Crystal	Symmetry	System	Method	Remark	ω_max(Γ) [cm⁻¹]
tetragonal AlAs5Ga4	I-4	(001) in-plane biaxial strain of +1%	MACE-MPA-0 (machine-learned potential)	without LO-TO splitting	321